Computed values

Crystal, Space group, experiment, Theory, Incompressibility [GPa]
ordered Mg0.2Cd0.4Zn0.4O, "C2/m, no. 12", -, MACE-MPA-0 (machine-learned potential), 142
Cu, Fm-3m, bulk modulus 142 GPa (isothermal), DFT (r2SCAN), 163
wurtzite GaAs, "P63mc, no. 186", "GaAs (F-43m): bulk modulus 75.5 GPa (300 K, adiabatic)", DFT (r2SCAN), 73
SrCaNb2O6, P4/mmm, -, MACE-MPA-0 (machine-learned potential), 181